First-principles data

DFT (r2SCAN) predicts that an In atom (neighbours O at 2.09, 2.10, 2.12 and 2.14 Å; nearest metal Ga at 3.00 Å; 2.56 Å from the defect) at an O vacancy with one H 3.9 Å away (charge 0; as H on metal; the missing O was bonded to 1 In and 2 Ga; the metals nearest to the vacant site are Ga at 1.4 Å, In at 2.2 Å, In at 2.5 Å, In at 2.6 Å and In at 3.6 Å) in amorphous In-Ga oxide (In:Ga = 3:1) (remark: not checked against measurements; a learned potential made the glass; this method's Ga and In couplings were 30 to 70% too small in two measured radicals; the isotropic part lacks core polarization; this form is never the stable one in HSE06) has an isotropic hyperfine parameter a for In-115 of 252 MHz, a ¹¹⁵In HFCC (smallest-magnitude principal component) of 233 MHz, a ¹¹⁵In A-tensor principal value (middle by absolute value) of 235 MHz and a largest-magnitude principal value of the ¹¹⁵In hyperfine tensor of 287 MHz.
DFT (r2SCAN) predicts that an In atom (neighbours O at 2.11, 2.16, 2.17, 2.17, 2.27 and 2.36 Å; nearest metal In at 3.02 Å; 4.2 Å from the defect) at an O vacancy holding one H (charge 0; as H on metal; the missing O was bonded to 1 In and 2 Ga; nearest metals Ga at 1.7 Å, In at 2.2 Å, Ga at 2.4 Å, Ga at 3.4 Å and Ga at 3.8 Å) in amorphous In-Ga-Zn oxide (In:Ga:Zn = 2:3:1) (remark: not checked against measurements; a learned potential made the glass; this method's Ga and In couplings were 30 to 70% too small in two measured radicals; the isotropic part lacks core polarization; this form is never the stable one in HSE06) has an isotropic hyperfine parameter a for In-115 of 92.8 MHz, a ¹¹⁵In HFCC (smallest-magnitude principal component) of 90.1 MHz, a ¹¹⁵In A-tensor principal value (middle by absolute value) of 90.3 MHz and a largest-magnitude principal value of the ¹¹⁵In hyperfine tensor of 98.0 MHz.
LAK on r2SCAN geometries predicts that an In atom (neighbours O at 2.06, 2.11, 2.20, 2.28 and 2.60 Å; nearest metal In at 3.23 Å; 2.1 Å from the defect) at an O vacancy holding one H (charge 0; as H on metal; the missing O was bonded to 2 In and 2 Zn; nearest metals Zn at 2.0 Å, In at 2.1 Å, In at 2.1 Å, Zn at 3.2 Å and Zn at 3.5 Å) in amorphous oxide with a metal composition of In:Ga:Zn = 5:1:3 (remark: not checked against measurements; a learned potential made the glass; it may ionize in a larger cell; the isotropic part lacks core polarization; this form is never the stable one in HSE06) has an isotropic hyperfine parameter a for In-115 of 1054 MHz, a ¹¹⁵In HFCC (smallest-magnitude principal component) of 1020 MHz, a ¹¹⁵In A-tensor principal value (middle by absolute value) of 1024 MHz and a largest-magnitude principal value of the ¹¹⁵In hyperfine tensor of 1119 MHz.
DFT (r2SCAN) gives an In atom (neighbours O at 2.06, 2.07, 2.11, 2.11 and 2.45 Å; nearest metal Zn at 3.19 Å; 5.25 Å from the defect) at an O vacancy holding one H (charge 0; as H on metal; the missing O was bonded to 3 In and 1 Zn; nearest metals In at 1.9 Å, In at 2.4 Å, Zn at 2.5 Å, In at 2.6 Å and Zn at 3.6 Å) in amorphous oxide with a metal composition of In:Ga:Zn = 4:2:3 (remark: not checked against measurements; a learned potential made the glass; it may ionize in a larger cell; this method's Ga and In couplings were 30 to 70% too small in two measured radicals; the isotropic part lacks core polarization; this form is never the stable one in HSE06) an isotropic hyperfine parameter a for In-115 of 195 MHz, a ¹¹⁵In HFCC (smallest-magnitude principal component) of 192 MHz, a ¹¹⁵In A-tensor principal value (middle by absolute value) of 192 MHz and a largest-magnitude principal value of the ¹¹⁵In hyperfine tensor of 201 MHz.
LAK on r2SCAN geometries gives an In atom (neighbours O at 2.09, 2.09, 2.16, 2.24, 2.24 and 2.29 Å; nearest metal Ga at 3.02 Å; 4.97 Å from the defect) at an O vacancy with one H 2.3 Å away (charge 0; as H on metal; the missing O was bonded to 1 Ga and 2 Zn; the metals nearest to the vacant site are Ga at 1.7 Å, Zn at 1.8 Å, Zn at 2.2 Å, Zn at 2.6 Å and Ga at 3.2 Å) in amorphous oxide with a metal composition of In:Ga:Zn = 1:3:6 (remark: not checked against measurements; a learned potential made the glass; the isotropic part lacks core polarization; this form is never the stable one in HSE06) an isotropic hyperfine parameter a for In-115 of 85.0 MHz, a ¹¹⁵In HFCC (smallest-magnitude principal component) of 82.0 MHz, a ¹¹⁵In A-tensor principal value (middle by absolute value) of 82.0 MHz and a largest-magnitude principal value of the ¹¹⁵In hyperfine tensor of 90.0 MHz.
LAK on r2SCAN geometries gives an In atom (neighbours O at 2.12, 2.26 and 2.49 Å; H at 1.88 Å; nearest metal Ga at 2.87 Å; 1.88 Å from the defect) with the most spin in its sphere at an O vacancy with one H 2.7 Å away (charge 0; as H on metal; the missing O was bonded to 1 In, 1 Ga and 1 Zn; the metals nearest to the vacant site are In at 2.0 Å, Zn at 2.1 Å, Zn at 2.3 Å, Zn at 3.1 Å and In at 3.2 Å) in amorphous InGaZnO4 (remark: not checked against measurements; a learned potential made the glass; the structure isn't a minimum in HSE06; it may ionize in a larger cell; the isotropic part lacks core polarization; this form is never the stable one in HSE06) an isotropic hyperfine parameter a for In-115 of 5133 MHz, a ¹¹⁵In HFCC (smallest-magnitude principal component) of 5058 MHz, a ¹¹⁵In A-tensor principal value (middle by absolute value) of 5068 MHz and a largest-magnitude principal value of the ¹¹⁵In hyperfine tensor of 5274 MHz.
HSE06 on r2SCAN geometries predicts that an In atom (neighbours O at 2.13, 2.16, 2.19, 2.20, 2.22 and 2.53 Å; nearest metal Zn at 3.24 Å; 5.16 Å from the defect) at an O vacancy holding one H (charge 0; as H on metal; the missing O was bonded to 2 In and 1 Zn; nearest metals In at 1.9 Å, Zn at 2.0 Å, In at 2.5 Å, Ga at 3.3 Å and In at 3.5 Å) in amorphous oxide with a metal composition of In:Ga:Zn = 3:1:1 (remark: not checked against measurements; a learned potential made the glass; it may ionize in a larger cell; this method's Ga and In couplings were 30 to 70% too small in two measured radicals; the isotropic part lacks core polarization; this form is never the stable one in HSE06) has an isotropic hyperfine parameter a for In-115 of 119 MHz, a ¹¹⁵In HFCC (smallest-magnitude principal component) of 117 MHz, a ¹¹⁵In A-tensor principal value (middle by absolute value) of 117 MHz and a largest-magnitude principal value of the ¹¹⁵In hyperfine tensor of 124 MHz.
LAK on r2SCAN geometries predicts that an In atom (neighbours O at 2.08, 2.12, 2.16 and 2.19 Å; nearest metal Zn at 3.30 Å; 2.06 Å from the defect) at an O vacancy with one H 4.3 Å away (charge 0; as H on metal; the missing O was bonded to 2 In and 2 Zn; the metals nearest to the vacant site are Zn at 1.9 Å, In at 2.1 Å, Zn at 2.2 Å, Zn at 2.6 Å and Zn at 3.2 Å) in amorphous In-Ga-Zn oxide (In:Ga:Zn = 1:1:2) (remark: not checked against measurements; a learned potential made the glass; it may ionize in a larger cell; the isotropic part lacks core polarization; this form is never the stable one in HSE06) has an isotropic hyperfine parameter a for In-115 of 1248 MHz, a ¹¹⁵In HFCC (smallest-magnitude principal component) of 1214 MHz, a ¹¹⁵In A-tensor principal value (middle by absolute value) of 1215 MHz and a largest-magnitude principal value of the ¹¹⁵In hyperfine tensor of 1315 MHz.
HSE06 on r2SCAN geometries gives an In atom (neighbours O at 2.03, 2.07, 2.14, 2.14 and 2.31 Å; nearest metal In at 3.02 Å; 2.53 Å from the defect) at an O vacancy with one H 3.1 Å away (charge 0; as H on metal; the missing O was bonded to 2 In and 2 Ga; the metals nearest to the vacant site are Zn at 2.2 Å, In at 2.2 Å, In at 2.3 Å, In at 2.5 Å and Ga at 3.6 Å) in amorphous oxide with a metal composition of In:Ga:Zn = 3:2:1 (remark: not checked against measurements; a learned potential made the glass; it may ionize in a larger cell; this method's Ga and In couplings were 30 to 70% too small in two measured radicals; the isotropic part lacks core polarization; this form is never the stable one in HSE06) an isotropic hyperfine parameter a for In-115 of 221 MHz, a ¹¹⁵In HFCC (smallest-magnitude principal component) of 218 MHz, a ¹¹⁵In A-tensor principal value (middle by absolute value) of 218 MHz and a largest-magnitude principal value of the ¹¹⁵In hyperfine tensor of 226 MHz.
DFT (r2SCAN) gives an In atom (neighbours O at 2.09, 2.13 and 2.15 Å; H at 2.02 Å; nearest metal Zn at 2.96 Å; 1.73 Å from the defect) with the most spin in its sphere at an O vacancy with one H 2.7 Å away (charge 0; as H on metal; the missing O was bonded to 3 In; the metals nearest to the vacant site are In at 1.7 Å, Zn at 2.4 Å, In at 2.5 Å, Zn at 2.5 Å and Zn at 3.2 Å) in amorphous In-Zn oxide (In:Zn = 2:1) (remark: not checked against measurements; a learned potential made the glass; the structure isn't a minimum in HSE06; it may ionize in a larger cell; this method's Ga and In couplings were 30 to 70% too small in two measured radicals; the isotropic part lacks core polarization; this form is never the stable one in HSE06) an isotropic hyperfine parameter a for In-115 of 3365 MHz, a ¹¹⁵In HFCC (smallest-magnitude principal component) of 3254 MHz, a ¹¹⁵In A-tensor principal value (middle by absolute value) of 3262 MHz and a largest-magnitude principal value of the ¹¹⁵In hyperfine tensor of 3579 MHz.
LAK on r2SCAN geometries predicts that an In atom (neighbours O at 2.04, 2.15, 2.18, 2.20, 2.24 and 2.36 Å; nearest metal Ga at 2.92 Å; 3.67 Å from the defect) at an O vacancy (charge +1; the missing O was bonded to 3 Ga; nearest metals Ga at 2.1 Å, Ga at 2.5 Å, Ga at 2.6 Å, Zn at 2.7 Å and Ga at 3.5 Å) in amorphous oxide with a metal composition of In:Ga:Zn = 1:3:2 (remark: not checked against measurements; a learned potential made the glass; the isotropic part lacks core polarization; this form is never the stable one in HSE06) has an isotropic hyperfine parameter a for In-115 of 52.6 MHz, a ¹¹⁵In HFCC (smallest-magnitude principal component) of 50.1 MHz, a ¹¹⁵In A-tensor principal value (middle by absolute value) of 50.5 MHz and a largest-magnitude principal value of the ¹¹⁵In hyperfine tensor of 57.2 MHz.
HSE06 on r2SCAN geometries predicts that an In atom (neighbours O at 2.08, 2.10, 2.12 and 2.14 Å; nearest metal Ga at 2.99 Å; 1.84 Å from the defect) at an O vacancy with one H 3.4 Å away (charge 0; as H on metal; the missing O was bonded to 3 In and 1 Zn; the metals nearest to the vacant site are Ga at 1.7 Å, In at 1.8 Å, In at 2.3 Å, Zn at 2.9 Å and In at 3.6 Å) in amorphous oxide with a metal composition of In:Ga:Zn = 2:1:1 (remark: not checked against measurements; a learned potential made the glass; this method's Ga and In couplings were 30 to 70% too small in two measured radicals; the isotropic part lacks core polarization; this form is never the stable one in HSE06) has an isotropic hyperfine parameter a for In-115 of 578 MHz, a ¹¹⁵In HFCC (smallest-magnitude principal component) of 549 MHz, a ¹¹⁵In A-tensor principal value (middle by absolute value) of 553 MHz and a largest-magnitude principal value of the ¹¹⁵In hyperfine tensor of 634 MHz.
LAK on r2SCAN geometries gives the metal with the most spin at an O vacancy holding one H (charge 0; with one electron trapped on metals) in amorphous InGaO_x (In/Ga = 2/1) (remark: not checked against measurements; a learned potential made the glass; the isotropic part lacks core polarization; such forms are almost never the stable ones; most sites may ionize in a larger cell; some sites aren't minima in HSE06; some sites have a separate and much higher structure than the next lower charge's) an A_iso for ¹¹⁵In (mean, 5 In sites) of 4284 MHz, an A_iso(¹¹⁵In) (min. of 5 sites where that metal is In) of 2950 MHz, an isotropic hyperfine coupling constant (hfcc) of indium-115, maximum for the 5 sites in which that atom is indium of 5660 MHz and a 1σ of the isotropic ¹¹⁵In HFC over 5 sites where that metal is In of 1174 MHz.
HSE06 on r2SCAN geometries gives an In atom (neighbours O at 2.08, 2.11, 2.11 and 2.24 Å; nearest metal Ga at 2.66 Å; 3.11 Å from the defect) at an O vacancy holding one H (charge 0; as H on metal; the missing O was bonded to 3 In; nearest metals In at 1.9 Å, In at 2.3 Å, In at 2.8 Å, In at 3.1 Å and Ga at 3.1 Å) in amorphous oxide with a metal composition of In:Ga:Zn = 4:1:1 (remark: not checked against measurements; a learned potential made the glass; the structure isn't a minimum in HSE06; this method's Ga and In couplings were 30 to 70% too small in two measured radicals; the isotropic part lacks core polarization; this form is never the stable one in HSE06) an isotropic hyperfine parameter a for In-115 of 2215 MHz, a ¹¹⁵In HFCC (smallest-magnitude principal component) of 2144 MHz, a ¹¹⁵In A-tensor principal value (middle by absolute value) of 2147 MHz and a largest-magnitude principal value of the ¹¹⁵In hyperfine tensor of 2353 MHz.
LAK on r2SCAN geometries predicts that an In atom (neighbours O at 2.17, 2.19, 2.22, 2.22, 2.35 and 2.54 Å; H at 2.13 Å; nearest metal Zn at 3.09 Å; 2.12 Å from the defect) at an O vacancy with one H 2.3 Å away (charge 0; as H on metal; the missing O was bonded to 1 In and 3 Zn; the metals nearest to the vacant site are Zn at 1.7 Å, Zn at 1.8 Å, Zn at 1.8 Å, In at 2.3 Å and Ga at 3.6 Å) in amorphous oxide with a metal composition of In:Ga:Zn = 1:1:4 (remark: not checked against measurements; a learned potential made the glass; it may ionize in a larger cell; the isotropic part lacks core polarization; this form is never the stable one in HSE06) has an isotropic hyperfine parameter a for In-115 of 99.0 MHz, a ¹¹⁵In HFCC (smallest-magnitude principal component) of 89.0 MHz, a ¹¹⁵In A-tensor principal value (middle by absolute value) of 90.0 MHz and a largest-magnitude principal value of the ¹¹⁵In hyperfine tensor of 119 MHz.